Computed values

[r2SCAN meta-GGA] La3Se4 in I-43d, Ba substituting for La, 1 in 12: near-Fermi-level density of states (DOS, window half-width ≈ 0.4 eV) = 0.681 states/eV per atom
[r2SCAN meta-GGA] TaN in P-62m, No. 189: near-Fermi-level density of states (DOS, window half-width ≈ 0.4 eV) = 0.097 states/eV per atom
[r2SCAN meta-GGA] SnSb11 in P3m1, Bi substituting for Sn, 1 in 4: near-Fermi-level density of states (DOS, window half-width ≈ 0.4 eV) = 0.214 states/eV per atom
[vdW-DF3-opt1] Sr3Cu4As4 in P-3m1, No. 164: near-Fermi-level density of states (DOS, window half-width ≈ 0.4 eV) = 0.373 states/eV per atom
[AM05] Ni3C in P6_322, No. 182, neutral C antisite on the Ni site, cell size N_atoms = 24: near-Fermi-level density of states (DOS, window half-width ≈ 0.4 eV) = 0.701 states/eV per atom
[v2-sregTM] BaRh6Ge4 in P-6m2, neutral B interstitial, 33-atom cell: near-Fermi-level density of states (DOS, window half-width ≈ 0.4 eV) = 0.387 states/eV per atom
[vdW-DF-C09] TiIrSi in Pnma, No. 62: near-Fermi-level density of states (DOS, window half-width ≈ 0.4 eV) = 0.643 states/eV per atom
[DFT (PBEsol)] Ni3Cu3S8 in R-3m, No. 166, neutral interstitial Ni, cell size N_atoms = 28: near-Fermi-level density of states (DOS, window half-width ≈ 0.4 eV) = 0.663 states/eV per atom
[r2SCAN+SOC] Ca3Pt2Ga9 in C2/m, neutral Ca-on-Pt antisite, 28-atom cell: near-Fermi-level density of states (DOS, window half-width ≈ 0.4 eV) = 0.249 states/eV per atom
[HSE06 hybrid DFT] Zr5ZnSb3 in P6_3/mcm, No. 193, substitutional Cd on the Zn site, 1 in every 4 substituted: near-Fermi-level density of states (DOS, window half-width ≈ 0.4 eV) = 0.383 states/eV per atom
[r2SCAN+SOC] La2Pd3AlSi4 in P-4m2, neutral La-on-Pd antisite (5-fold site), 30-atom cell: near-Fermi-level density of states (DOS, window half-width ≈ 0.4 eV) = 0.384 states/eV per atom
[r2SCAN+rVV10] Ca5Zn3 in Fmmm: near-Fermi-level density of states (DOS, window half-width ≈ 0.4 eV) = 0.811 states/eV per atom
[DFT (PBEsol)] V6SiC3 in P2_1/m, No. 11, substitutional Bi on the Si site, 1 in every 4 substituted: near-Fermi-level density of states (DOS, window half-width ≈ 0.4 eV) = 0.677 states/eV per atom
[r2SCAN meta-GGA] Ni3Ti-type TiPd3: near-Fermi-level density of states (DOS, window half-width ≈ 0.4 eV) = 0.439 states/eV per atom
[r2SCAN+SOC] Nb5BGe3 in P6_3/mcm, No. 193, neutral vacant Ge site, cell size N_atoms = 36: near-Fermi-level density of states (DOS, window half-width ≈ 0.4 eV) = 0.467 states/eV per atom
[DFT (PBEsol)] Ti3WMo2B4 in Amm2, No. 38, neutral interstitial N, cell size N_atoms = 30: near-Fermi-level density of states (DOS, window half-width ≈ 0.4 eV) = 0.335 states/eV per atom